First-principles data

Crystal	Symmetry	Functional	Result
LuAsO4	I41/amd	r2SCAN	crystal density 6.87 g/cm3; cohesion energy 5.63 eV/atom
Cs₂Ta(O₂)F₅	P1, triclinic	r2SCAN+rVV10	shear modulus G 10 GPa; elastic modulus (E) 28 GPa